Simulation summary

Zn2Nb2Te5 (P1)
functional: r2SCAN+rVV10
ΔE_f: -0.5 eV atom⁻¹

BiOsO4 (P-1)
functional: r²SCAN
ΔE_f: -1.2 eV atom⁻¹

Bi2SiS5 (P-1)
functional: HSE06+D3
ΔE_f: -0.5 eV atom⁻¹

NiIr2O5 (Cmc21)
functional: r2SCAN+U
ΔE_f: -1.0 eV atom⁻¹

Cs4CdSbAs (R3m)
functional: r²SCAN
ΔE_f: -0.6 eV atom⁻¹

Ca3Zn2O5 (Cmc21)
functional: r²SCAN
ΔE_f: -2.6 eV atom⁻¹

MnFeCoSi (F-43m)
functional: r²SCAN
ΔE_f: -0.3 eV atom⁻¹

Mg2Ti2Se5 (I4/mmm)
functional: r2SCAN+rVV10
ΔE_f: -1.3 eV atom⁻¹